- Ag8Ge (I4/mmm, #139): SevenNet-0 (machine-learned potential) volume 18.1 Å³/atom